Computed values

## the gas-phase dissociative electron attachment e⁻ + AlMe2(iBu) → AlMe(iBu)⁻ + CH3
PBE0-D3(BJ)//ωB97X-D3(BJ) results
remark: not checked against measurements
Eth (thermochemical, 0 K): 2.51 eV